DFT results

According to LAK on r²SCAN geometries, an O vacancy holding one H (charge 0; as H on metal; the missing O was bonded to 2 In, 1 Ga and 1 Zn; nearest metals Zn at 2.0 Å, Ga at 2.2 Å, In at 2.6 Å, In at 2.9 Å and Ga at 3.2 Å) in amorphous InGaZnO4 of low density (4.75 g/cm³) (remark: not checked against measurements; a learned potential made the glass; this form is never the stable one in HSE06) has a standard deviation of the whole ESR pattern from In, Ga and H hyperfine splittings of 727.8 mT, a standard deviation of the whole ESR pattern from In, Ga and H hyperfine splittings (without the nucleus that adds most) of 31.8 mT and a participation ratio of the spin (as a share of a cell of about 170 atoms) of 0.023.